RPBE//rev-vdW-DF2 run on the reaction Al(iPr-amd)I* → Al(iPr-amd)* + I* on Al-terminated θ-CuAl2(001), iPr-amd: N,N'-diisopropylacetamidinate (remark: this method puts whole depositions too far uphill) finished: energy change of the surface reaction, each species adsorbed on its own = 0.25 eV
PBEsol on rescaled r²SCAN geometries run on copper (Fm-3m), C_i–P_Cu defect pair, 108-site supercell, pair distance 1.75 Å, no shared host neighbors, C coordinated to 4 Cu (remark: not checked against measurements) finished: binding energy of the complex (positive if association is favoured) = 0.271 eV